compound, system, functional, remark, result
neutral Be atom interacting with a neutral Sn atom in vacuum, "state: lowest found, energy reference: free atoms", scalar-relativistic PBE0, not checked against measurements, two-body interaction energy at 0.9 Å separation 64.92 eV; two-body interaction energy at 1 Å separation 42.85 eV; two-body interaction energy at 1.1 Å separation 29.05 eV; two-body interaction energy at 1.2 Å separation 20.01 eV; two-body interaction energy at 1.3 Å separation 13.83 eV; two-body interaction energy at 1.4 Å separation 9.493 eV
neutral Zn atom interacting with a neutral Hf atom in vacuum, "state: lowest found, energy reference: free atoms", scalar-relativistic CCSD(T), not checked against measurements, two-body interaction energy at 0.9 Å separation 251.9 eV
neutral V atom interacting with a neutral Fe atom in vacuum, "state: lowest found, energy reference: free atoms", scalar-relativistic CCSD(T), "not checked against measurements; less sure, as one determinant describes the pair poorly", two-body interaction energy at 1.3 Å separation 6.264 eV; two-body interaction energy at 1.4 Å separation 2.259 eV; two-body interaction energy at 1.5 Å separation 0.215 eV; two-body interaction energy at 1.6 Å separation -0.708 eV
neutral H atom interacting with a neutral Mn atom in vacuum, "state: lowest found, energy reference: free atoms", scalar-relativistic CCSD(T), not checked against measurements, two-body interaction energy at 0.25 Å separation 393.0 eV; two-body interaction energy at 0.3 Å separation 261.7 eV; two-body interaction energy at 0.35 Å separation 178.5 eV; two-body interaction energy at 0.4 Å separation 124.5 eV; two-body interaction energy at 0.45 Å separation 88.70 eV; two-body interaction energy at 0.5 Å separation 64.48 eV
neutral Ne atom interacting with a neutral Re atom in vacuum, "state: lowest found, energy reference: free atoms", scalar-relativistic PBE0, "not checked against measurements; lacks spin-orbit coupling, which matters here", two-body interaction energy at 2.6 Å separation 0.308 eV; two-body interaction energy at 2.8 Å separation 0.171 eV; two-body interaction energy at 3 Å separation 0.091 eV; two-body interaction energy at 3.25 Å separation 0.038 eV
neutral Cs atom interacting with a neutral Hf atom in vacuum, "state: lowest found, energy reference: free atoms", scalar-relativistic ωB97M-V, not checked against measurements, two-body interaction energy at 0.4 Å separation 8451.5 eV; two-body interaction energy at 0.45 Å separation 5828.2 eV; two-body interaction energy at 0.5 Å separation 4155.6 eV; two-body interaction energy at 0.6 Å separation 2270.9 eV; two-body interaction energy at 0.7 Å separation 1299.6 eV; two-body interaction energy at 0.8 Å separation 772.2 eV
an isolated pair of neutral Co and I atoms, "lowest electronic state found, relative to the separate atoms", scalar-relativistic LDA, not checked against measurements, two-body interaction energy at 2.2 Å separation -3.712 eV
an isolated pair of neutral V and Sr atoms, "lowest electronic state found, relative to the separate atoms", scalar-relativistic PBE0, not checked against measurements, two-body interaction energy at 0.6 Å separation 854.6 eV; two-body interaction energy at 0.7 Å separation 515.0 eV; two-body interaction energy at 0.8 Å separation 314.6 eV; two-body interaction energy at 0.9 Å separation 194.0 eV; two-body interaction energy at 1 Å separation 124.2 eV; two-body interaction energy at 1.1 Å separation 79.97 eV
neutral Al atom interacting with a neutral Rh atom in vacuum, "state: lowest found, energy reference: free atoms", scalar-relativistic LDA, not checked against measurements, two-body interaction energy at 1.8 Å separation -3.298 eV; two-body interaction energy at 2 Å separation -4.460 eV
an isolated pair of neutral Sc and Hf atoms, "lowest electronic state found, relative to the separate atoms", scalar-relativistic r²SCAN, not checked against measurements, two-body interaction energy at 0.7 Å separation 610.8 eV; two-body interaction energy at 0.8 Å separation 359.8 eV; two-body interaction energy at 0.9 Å separation 216.7 eV
an isolated pair of neutral S and Kr atoms, "lowest electronic state found, relative to the separate atoms", scalar-relativistic CCSD(T), not checked against measurements, two-body interaction energy at 0.4 Å separation 2120.2 eV; two-body interaction energy at 0.45 Å separation 1572.2 eV; two-body interaction energy at 0.5 Å separation 1161.3 eV; two-body interaction energy at 0.6 Å separation 650.0 eV; two-body interaction energy at 0.7 Å separation 397.2 eV; two-body interaction energy at 0.8 Å separation 260.7 eV
an isolated pair of neutral As and I atoms, "lowest electronic state found, relative to the separate atoms", scalar-relativistic LDA, not checked against measurements, two-body interaction energy at 2.2 Å separation -2.678 eV; two-body interaction energy at 2.4 Å separation -3.267 eV
an isolated pair of neutral Mo and Cs atoms, "lowest electronic state found, relative to the separate atoms", scalar-relativistic Hartree-Fock, not checked against measurements, two-body interaction energy at 1.4 Å separation 63.12 eV; two-body interaction energy at 1.5 Å separation 44.01 eV; two-body interaction energy at 1.6 Å separation 30.98 eV; two-body interaction energy at 1.8 Å separation 15.76 eV; two-body interaction energy at 2 Å separation 8.465 eV; two-body interaction energy at 2.2 Å separation 4.899 eV
an isolated pair of neutral K and I atoms, "lowest electronic state found, relative to the separate atoms", scalar-relativistic LDA, not checked against measurements, two-body interaction energy at 0.6 Å separation 1015.6 eV; two-body interaction energy at 0.7 Å separation 609.2 eV; two-body interaction energy at 0.8 Å separation 391.2 eV; two-body interaction energy at 0.9 Å separation 262.0 eV; two-body interaction energy at 1 Å separation 180.4 eV; two-body interaction energy at 1.1 Å separation 125.3 eV
neutral V atom interacting with a neutral Pd atom in vacuum, "state: lowest found, energy reference: free atoms", scalar-relativistic MP2, not checked against measurements, two-body interaction energy at 0.3 Å separation 7056.7 eV; two-body interaction energy at 0.35 Å separation 4731.2 eV; two-body interaction energy at 0.4 Å separation 3305.0 eV; two-body interaction energy at 0.45 Å separation 2376.1 eV; two-body interaction energy at 0.5 Å separation 1752.4 eV; two-body interaction energy at 0.6 Å separation 988.6 eV
neutral Nb atom interacting with a neutral Ag atom in vacuum, "state: lowest found, energy reference: free atoms", scalar-relativistic LDA, not checked against measurements, two-body interaction energy at 2.2 Å separation -1.510 eV; two-body interaction energy at 2.4 Å separation -2.106 eV
an isolated pair of neutral Zn and Xe atoms, "lowest electronic state found, relative to the separate atoms", scalar-relativistic Hartree-Fock, not checked against measurements, two-body interaction energy at 1.3 Å separation 53.22 eV; two-body interaction energy at 1.4 Å separation 37.19 eV; two-body interaction energy at 1.5 Å separation 26.41 eV; two-body interaction energy at 1.6 Å separation 19.01 eV; two-body interaction energy at 1.8 Å separation 10.25 eV; two-body interaction energy at 2 Å separation 5.852 eV
neutral Kr atom interacting with a neutral Hg atom in vacuum, "state: lowest found, energy reference: free atoms", scalar-relativistic r²SCAN, not checked against measurements, two-body interaction energy at 0.8 Å separation 650.3 eV; two-body interaction energy at 0.9 Å separation 401.9 eV; two-body interaction energy at 1 Å separation 252.5 eV; two-body interaction energy at 1.1 Å separation 162.2 eV; two-body interaction energy at 1.2 Å separation 106.6 eV; two-body interaction energy at 1.3 Å separation 71.47 eV
neutral Si atom interacting with a neutral Cl atom in vacuum, "state: lowest found, energy reference: free atoms", scalar-relativistic Hartree-Fock, not checked against measurements, two-body interaction energy at 0.9 Å separation 104.1 eV; two-body interaction energy at 1 Å separation 70.95 eV; two-body interaction energy at 1.1 Å separation 46.56 eV; two-body interaction energy at 1.2 Å separation 29.11 eV; two-body interaction energy at 1.3 Å separation 17.19 eV; two-body interaction energy at 1.4 Å separation 9.313 eV
neutral Mg atom interacting with a neutral Ge atom in vacuum, "state: lowest found, energy reference: free atoms", scalar-relativistic r²SCAN, not checked against measurements, two-body interaction energy at 1.1 Å separation 41.62 eV; two-body interaction energy at 1.2 Å separation 28.62 eV; two-body interaction energy at 1.3 Å separation 20.11 eV; two-body interaction energy at 1.4 Å separation 14.27 eV; two-body interaction energy at 1.5 Å separation 10.03 eV; two-body interaction energy at 1.6 Å separation 6.746 eV
neutral N atom interacting with a neutral Te atom in vacuum, "state: lowest found, energy reference: free atoms", scalar-relativistic MP2, not checked against measurements, two-body interaction energy at 0.15 Å separation 11839.3 eV; two-body interaction energy at 0.2 Å separation 6854.3 eV; two-body interaction energy at 0.25 Å separation 4242.0 eV; two-body interaction energy at 0.3 Å separation 2789.0 eV; two-body interaction energy at 0.35 Å separation 1939.7 eV; two-body interaction energy at 0.4 Å separation 1405.0 eV
an isolated pair of neutral N and Tc atoms, "lowest electronic state found, relative to the separate atoms", scalar-relativistic LDA, not checked against measurements, two-body interaction energy at 0.45 Å separation 826.7 eV; two-body interaction energy at 0.5 Å separation 612.3 eV; two-body interaction energy at 0.6 Å separation 344.7 eV; two-body interaction energy at 0.7 Å separation 191.0 eV; two-body interaction energy at 0.8 Å separation 102.7 eV; two-body interaction energy at 0.9 Å separation 53.72 eV
neutral H atom interacting with a neutral As atom in vacuum, "state: lowest found, energy reference: free atoms", scalar-relativistic LDA, not checked against measurements, two-body interaction energy at 0.6 Å separation 45.11 eV; two-body interaction energy at 0.7 Å separation 26.24 eV; two-body interaction energy at 0.8 Å separation 14.55 eV; two-body interaction energy at 0.9 Å separation 7.240 eV; two-body interaction energy at 1 Å separation 2.691 eV; two-body interaction energy at 1.1 Å separation -0.103 eV
neutral Ca atom interacting with a neutral Mo atom in vacuum, "state: lowest found, energy reference: free atoms", scalar-relativistic MP2, not checked against measurements, two-body interaction energy at 0.8 Å separation 311.6 eV; two-body interaction energy at 0.9 Å separation 189.4 eV; two-body interaction energy at 1 Å separation 120.2 eV; two-body interaction energy at 1.1 Å separation 77.08 eV; two-body interaction energy at 1.2 Å separation 50.31 eV; two-body interaction energy at 1.3 Å separation 32.45 eV